Simulation summary

We ran r2SCAN+rVV10 on rescaled rev-vdW-DF2 geometries on a layer of atomic O on the Rh(100) surface (10.4 O atoms/nm²) (remark: the same calculation in rev-vdW-DF2 missed its lab check on pure metals; the layer reconstructs the surface, and other reconstructions may be lower) and found that its mean adsorption energy per O atom (O taken from gaseous H2O minus H2, negative if exothermic) is 0.53 eV.
When a layer of atomic O on the Si-terminated C54-TiSi2(111) surface (axes a < b < c, 10.3 O atoms/nm²) is calculated with rev-vdW-DF2 (remark: this method missed its lab check on pure metals; the clean surface is partly reconstructed; metastable, as a structure with one of the layer's atoms under the surface lies lower), the mean adsorption energy per O atom (O taken from gaseous H2O minus H2, negative if exothermic) is -1.31 eV.
We ran rev-vdW-DF2 on a layer of atomic O on the Cu(111) surface (15.8 O atoms/nm²) (remark: this method missed its lab check on pure metals; magnetic, but relaxed without spin; metastable, as a structure with a displaced host atom lies over 1 eV lower) and found that its mean adsorption energy per O atom (O taken from gaseous H2O minus H2, negative if exothermic) is 2.22 eV.
We ran r2SCAN+rVV10 on rescaled rev-vdW-DF2 geometries on a layer of atomic O on the Al/Ir-terminated IrAl(110) surface (9.8 O atoms/nm²) (remark: the same calculation in rev-vdW-DF2 missed its lab check on pure metals) and found that its mean adsorption energy per O atom (O taken from gaseous H2O minus H2, negative if exothermic) is -0.52 eV.